Simulation summary

amorphous-phase InGaZnO4, O atom (bonded to 2 In, 1 Ga and 1 Zn; 3.12 Å from the defect) at an O vacancy holding one H (charge +1; as H on metal; the missing O was bonded to 1 In, 2 Ga and 1 Zn; nearest metals Zn at 2.0 Å, Ga at 2.2 Å, In at 2.3 Å, Zn at 3.3 Å and Ga at 3.4 Å); LAK on r2SCAN geometries (remark: such values missed their lab check; a learned potential made the glass; includes a lasting rearrangement of the glass); ¹⁷O NMR quadrupolar coupling parameter C_Q 2.57 MHz
amorphous In-Ga-Zn-O (In:Ga:Zn = 1:2:1), O atom (bonded to 1 In, 1 Ga and 2 Zn; to 1 Ga and 2 Zn without the defect; 3.78 Å from the defect) at an O vacancy holding one H (charge -1; as H on metal; the missing O was bonded to 1 In, 2 Ga and 1 Zn; nearest metals Zn at 1.8 Å, In at 2.2 Å, Ga at 2.4 Å, Ga at 3.1 Å and Zn at 3.4 Å); r²SCAN (remark: such values missed their lab check; a learned potential made the glass; it may ionize in a larger cell; metals trap two of the electrons, and in HSE06 such forms are almost never as stable as charge +1); ¹⁷O NMR quadrupolar coupling parameter C_Q 3.76 MHz; η (EFG) 0.81